cubic AlTi₃C (Pm-3m, #221) (+2.25% [110] uniaxial strain, lateral dimensions fixed) was studied in HSEsol, where its density of states within about 0.2 eV of the Fermi level equals 0.437 states/eV per atom, its energy relative to the unstrained cell equals 7.038 meV/atom and its uniaxial stress, positive in tension equals 6.911 GPa.

orthorhombic CrTi₂ (Cmcm, #63) ((001)-plane biaxial strain: -1.5%) was studied in HSE06, where its density of states within about 0.2 eV of the Fermi level equals 0.819 states/eV per atom, its energy relative to the unstrained cell equals 5.739 meV/atom and its mean in-plane stress, positive in tension equals -4.253 GPa.

Within SG4, monoclinic Cu₃Ti₂ (C2/m, #12) is found to have a density of states within about 0.2 eV of the Fermi level of 0.760 states/eV per atom.

Within SCAN, orthorhombic GaLaCaSi (Amm2, #38) is found to have a density of states within about 0.2 eV of the Fermi level of 0.397 states/eV per atom and a mean Fermi velocity of 3.374 10⁵ m/s.

A15 Cr₃Si ((110)-plane biaxial strain: -2.4%) was studied in HSE06, where its density of states within about 0.2 eV of the Fermi level equals 0.485 states/eV per atom, its energy relative to the unstrained cell equals 23.68 meV/atom and its mean in-plane stress, positive in tension equals -14.94 GPa.

Within OFR2, orthorhombic Ni₂Mo (Cmcm, #63) is found to have a density of states within about 0.2 eV of the Fermi level of 0.829 states/eV per atom.

cubic CuRu₂Ta (Fm-3m, #225) was studied in HSE06, where its density of states within about 0.2 eV of the Fermi level equals 1.045 states/eV per atom and its mean Fermi velocity equals 3.273 10⁵ m/s.

Within rMS-RPBEl, tetragonal AuTa (P4/mmm, #123) is found to have a density of states within about 0.2 eV of the Fermi level of 0.647 states/eV per atom and a mean Fermi velocity of 6.452 10⁵ m/s.

Within LAK, tetragonal CuVN (P4/nmm, #129) (at a pressure of 12 GPa) is found to have a density of states within about 0.2 eV of the Fermi level of 0.497 states/eV per atom.

Within GGA-PBEsol, CaCuF6 (R-3) (remark: doubtful: the average over energy may be far from the value at the Fermi level itself, and can even change the other way) is found to have a density of states within about 0.2 eV of the Fermi level of 0.661 states/eV per atom.

orthorhombic AuRhIr₂Ba₂B₄ (C222, #21) was studied in r2SCAN+rVV10, where its density of states within about 0.2 eV of the Fermi level equals 0.333 states/eV per atom.

trigonal AlGa₂Ni₂ (P-3m1, #164) ((0001)-plane biaxial strain: -1%) was studied in TPSS, where its density of states within about 0.2 eV of the Fermi level equals 0.268 states/eV per atom.